Simulation summary

Within WC, HfTi₂VO₈ (P2, no. 3) is found to have a net spin moment of 0.08 μB per atom. Ge₂SiC (P4̄m2, no. 115) ((001) in-plane biaxial strain of -1%) was studied in GGA-PBEsol, where its calculated band gap equals 0.00 eV. GaBPSb (P3m1) (-1.6% biaxial strain in the (10-10) plane) was studied in PET-MAD-S 1.6 (machine-learned potential), where its energy difference ΔE with respect to the unstrained lattice equals 6.525 meV/atom and its ⟨σ_∥⟩ (tension positive) equals -3.564 GPa. Within r²SCAN, Sn2OH2 (C2/m) is found to have a calculated minimum direct band gap of 0.591 eV. ordered Sc₀.₈₇₅Ga₀.₁₂₅N (C2/m, no. 12) was studied in PET-OMat-S (machine-learned potential), where its E_f equals -1.71 eV/atom. Within PET-OMAD-S (machine-learned potential), hexagonal YPdAl is found to have an average volume per atom of 19.4 Å3/atom. BiScO3 (R3c) (at 5 GPa) was studied in GGA-PBEsol, where its lattice parameter a equals 5.664 angstrom, its length of lattice vector c equals 13.95 angstrom, its density ρ equals 7.761 g/cm3, its average nearest-neighbor distance ⟨d_NN⟩ equals 2.093 angstrom and its minimum pair distance r_min around Bi sites equals 2.324 angstrom. Within WC, normal spinel Mg₂SnO₄ is found to have an E_f of -2.32 eV/atom. Within PET-OMat-S (machine-learned potential), Mn2PtPd (Pmmm) (remark: doubtful: it relaxed to a cell whose proportions differ from the given one's by over 8%) is found to have a bulk modulus K of 121 GPa. SnGe2SiO8 (C2) (+3% biaxial strain in the (100) plane, other dimensions held) was studied in HSE06@PBE, where its calculated minimum direct band gap equals 4.762 eV. ordered BaZr₀.₅Ti₀.₅O₃ (P4/mmm, no. 123) (+4.5% uniaxial strain parallel to [001]) was studied in PET-OMat-S+D3(BJ) (machine-learned potential), where its average volume per atom equals 14.2 Å3/atom. Fe₃Co₃Cd₂C₂ (P4mm, no. 99) was studied in PET-OMat-S (machine-learned potential) (remark: without LO-TO splitting), where its top zone-centre optical mode equals 606 cm^-1. TiMoCN (P3m1, no. 156) (+1% axial strain along [0001] at fixed cross-section) was studied in LDA, where its DOS within ~0.2 eV of E_F equals 0.896 states/eV per atom and its mean Fermi speed equals 2.567 10⁵ m/s. Ag₂CrGeO₅ (P4/nmm, no. 129) was studied in PBE+U, where its E_f equals -1.38 eV/atom. ordered Sn₀.₁₂₅Si₀.₈₇₅C (Pm, no. 6) was studied in PET-MAD-S 1.6 (machine-learned potential) (remark: without LO-TO splitting), where its top zone-centre optical mode equals 923 cm^-1. Within r²SCAN, Au₂Zr₂MnF₁₄ (C2/m, no. 12) is found to have a largest on-site spin moment of 4.600 μB.